PBEsol predicts that Rb<sub>3</sub>KHg<sub>2</sub>O<sub>4</sub> (space group Amm2) has a CBM effective mass of 0.77 mₑ. r2SCAN predicts that the (11-20) facet of CrMo<sub>3</sub>C<sub>2</sub>N<sub>2</sub> (space group P-6m2) (5.6 Å slab) (remark: doubtful: it includes the strain energy of another functional's geometry) has a surface energy of 2.9 J/m^2. HSE06@PBE predicts that the (10-10) surface of hexagonal InGaO3 (space group P63/mmc) (11.5 Å film) has a computed band gap of 2.6 eV. In the lab, bulk InGaO3 (β-Ga2O3 type, C2/m) shows a band gap of 3.3 eV (approximate). PBE predicts that a neutral Zr vacancy (VZr) in ordered Zr<sub>0.5</sub>Ti<sub>0.5</sub>N (space group P4/mmm) (32-atom host supercell) has a density of states within about 0.4 eV of the Fermi energy of 0.389 states/eV per atom. HSE06 predicts that the (010) surface of Si2N2O (space group Cmc21) (5.5 Å film) has a computed band gap of 3.9 eV. HSE06@PBE predicts that KLiTa<sub>2</sub>O<sub>6</sub> (space group R3) has a computed band gap of 4.8 eV. PBEsol+D3(BJ) gives K<sub>2</sub>AlInTe<sub>4</sub> (space group I-42m) a longitudinal sound velocity v<sub>l</sub> (polycrystalline) of 3.115 km s⁻¹, a S-wave velocity of the polycrystalline material of 1.851 km s⁻¹ and a θ<sub>D</sub>^el of 196.9 K. PBE+D3(BJ) gives the (11-20) facet of ordered Sn<sub>0.25</sub>Si<sub>0.25</sub>Ge<sub>0.5</sub> (space group R3m) (H-passivated thin film, t = 8.2 Å) an electron affinity χ of 3.5 eV. PW91 gives substitutional Sn on the Ti site (SnTi) in Hf<sub>2</sub>TiCN<sub>2</sub> (space group I4mm) (1 of 5 replaced) a density of states within about 0.4 eV of the Fermi energy of 0.289 states/eV per atom. LDA predicts that the (010) facet of orthorhombic PdSn (6.0 Å slab) has an E<sub>vac</sub> − E<sub>F</sub> of 4.4 eV. PBEsol gives the (010) facet of M'-yttrium orthotantalate (11.1 Å slab) an electron affinity χ of 3.5 eV. PBEsol predicts that Te<sub>5</sub>Se<sub>3</sub> (space group I4/mmm) (remark: doubtful: the cell and its end members may not have kept one structure) has a mixing enthalpy (reference states: Te and Se, both in space group Cmmm) of 6.895 meV/atom. PBEsol predicts that VFe<sub>2</sub>Co (space group P4/mmm) (remark: doubtful) has a density of states within about 0.2 eV of the Fermi energy of 1.012 states/eV per atom, an average v<sub>F</sub> of 2.184 10⁵ m/s, a near-E<sub>F</sub> spin polarization of -63.22 %, an isotropic shear modulus μ (Hill approximation) of 91.71 GPa, a Hill-averaged Young's modulus of 240.6 GPa and a single-crystal elastic constant C11 of 281.4 GPa. PBEsol gives CdIn2S4 (space group Ama2) a ΔE<sub>f</sub> of -0.6 eV atom⁻¹. PBEsol gives ordered CdSe<sub>0.4</sub>Te<sub>0.6</sub> (space group I-4m2) a lattice parameter a of 4.484 Å, a cell length c of 31.49 Å, a crystallographic density D<sub>x</sub> of 5.785 g cm⁻³, a mean nearest-neighbour distance of 2.716 Å and a smallest interatomic separation of 2.664 Å. LDA (VWN) predicts that SnPbS<sub>2</sub> (space group P4/mmm) (remark: doubtful: it includes the strain energy of another functional's geometry) has a mixing enthalpy with respect to Fm-3m PbS and Fm-3m SnS of 8.192 meV/atom.